Calculated properties

[PET-OMAD-S (machine-learned potential)] YNi4Sb2 [P42/mnm], neutral Sb-on-Y antisite, 28-atom cell, from the pure elements: formation energy = 3.79 eV
[r2SCAN] Lu5Ga3O [Fmmm], neutral Ga vacancy (14-fold site), 36-atom cell, from the pure elements: formation energy = 3.72 eV